DFT results

At the PET-OMat-S (machine-learned potential) level, KBiCl6 [R-3m, rhombohedral] (remark: without LO-TO splitting) shows a maximum zone-center phonon frequency (no LO-TO splitting) of 275 cm-1.